Simulation summary

r²SCAN+rVV10 gives an S atom (bonded to H and C, and to Cu of the surface) of intact adsorbed EtSH on clean Cu2O(111) surface (surface coverage 0.81 nm⁻²) (remark: another termination may be more stable; the surface is metastable, as it has a lower form) an interatomic distance between bonded S and H atoms of 1.35 angstrom, an interatomic distance between bonded S and C atoms of 1.84 angstrom, a d(S–Cu_surf) of 2.15 angstrom and a height above the topmost non-hydrogen atom of the adsorbate-free surface of 1.5 angstrom.